Calculated properties

Crystal, Symmetry, Theory, Computed energy band gap [eV]
tetragonal Sc8Co6GaGe, "I4/mmm, No. 139", PBEsol, 0.00